## LaAlO3 (C2/c)
HSE results
calculated Eg: 6.18 eV
observed: LaAlO3 (amorphous): band gap = 5.6 eV

## MgP2 (P43212)
r²SCAN results
ab-plane effective electron mass: 1.1 m_0
me* along c: 0.85 m_0